First-principles data

Q: What does r2SCAN+D3 give for TaAuCu2Te4 (space group P-42m)?
A: The enthalpy of formation is -0.26 eV per atom.

Task: estimate the GGA-PBE result for ordered Zn2NI0.5Cl0.5 (space group P21).
Answer: enthalpy of formation -0.35 eV per atom

Q: What does r2SCAN+rVV10 give for Bi2O3 (space group Cmc21)?
A: The enthalpy of formation is -1.24 eV per atom.
Experiment gives Bi2O3 (P21/c) a formation enthalpy of -573.9 kJ/mol, or -1.19 eV/atom.

Q: What does r²SCAN give for YLiSeS (space group P212121)?
A: The enthalpy of formation is -2.00 eV per atom.

Task: estimate the GGA-PBE result for Mn3MgLiO12 (space group R3) (no spin).
Answer: enthalpy of formation -1.48 eV per atom

Task: estimate the r2SCAN+rVV10 result for GeAsTe (space group P-3m1).
Answer: enthalpy of formation -0.03 eV per atom

Task: estimate the r²SCAN result for Tc2Si (space group I4/mmm).
Answer: enthalpy of formation -0.43 eV per atom

Task: estimate the r²SCAN result for thiospinel Sc2MnS4.
Answer: enthalpy of formation -1.90 eV per atom

Task: estimate the r²SCAN result for CsCuSe4 (space group P21).
Answer: enthalpy of formation -0.51 eV per atom

Task: estimate the GGA-PBE result for 10H-ZnS (space group P63mc).
Answer: enthalpy of formation -0.82 eV per atom
Measurements on ZnS (sphalerite, F-43m) find a formation enthalpy of -202.9 kJ/mol (298 K).

Q: What does r2SCAN+rVV10 give for AuCsP2 (space group C2/m)?
A: The enthalpy of formation is -0.39 eV per atom.

Q: What does PBE+D3 give for AuKTe (space group P63/mmc)?
A: The enthalpy of formation is -0.63 eV per atom.